Simulation summary

compound  system  theory  remark  Arrhenius activation energy for reaction from the adsorbed state (250 °C) [eV]  log10 of the prefactor of the reaction from the adsorbed state in s⁻¹ at 250 °C  common logarithm of the forward reaction rate coefficient (per second, from the adsorbed state) at 250 °C  common logarithm of the rate coefficient for the reverse process (per second) at 250 °C  log10 of the probability of reaction per gas-surface collision at 250 °C
a-SiO₂ with a surface OH coverage of 4.1 per nm²  reaction O-H* + HfCl4 → O-HfCl3* + HCl at a full inhibitor layer of (dimethylamino)trimethylsilane (bound by SiMe3(NMe2) + H* → SiC3H9* + C2H7N; 2.8 per nm²), 1.45 nm² surface unit cell, gas-phase pressure of 10 Pa  transition-state theory on r2SCAN+rVV10  not checked against measurements; one patch of a glass that a learned potential made; the slab has a lower form; with estimated vibrations  1.16  11.6  0.5  6.6  -12.0